Simulation summary

We ran TASK on r2SCAN geometries on ZnTe (space group F-43m) doped with Sb to 1.1×10²¹ cm⁻³ (6.25% substitution of Te) (neutral dopants in a periodic supercell, lattice constants fixed at the undoped r2SCAN+rVV10 values, without SOC) (remark: not checked against measurements) and found that its Bloch character of the unfolded band at the Fermi energy is 65 %, its Sb-projected weight of the band at E_F is 21 % and its projection of the pristine host band onto the atom the dopant replaces, at the Fermi surface is 5.1 %.
When GaP (space group F-43m) doped with Ge to 1.5×10²¹ cm⁻³ (6.25% substitution of P) (periodic charge-neutral doping, pristine r2SCAN lattice constants, SOC not included) is calculated with HSE06 on r2SCAN geometries (remark: not checked against measurements), the Bloch character of the unfolded band at the Fermi energy is 64 %, the Ge-projected weight of the band at E_F is 15 % and the projection of the pristine host band onto the atom the dopant replaces, at the Fermi surface is 4.5 %.